Computed values

DD-RSH-CAM run on ZnSe in P42/mnm finished: calculated band-gap energy = 2.94 eV; vs expt.: ZnSe (phase not stated): band gap = 2.7 eV (300 K, direct; zincblende and wurtzite not distinguished)